First-principles data

Task: estimate the a learned potential (on structures that it relaxed and DFT didn't) result for NaMg₅Ni₂O₈ (sodium magnesium nickel oxide) (#71) (ion: Mg, by: vacancy, directions: 1).
Answer: E_m(V_Mg) along the lowest-barrier path (MLIP) 2.19 eV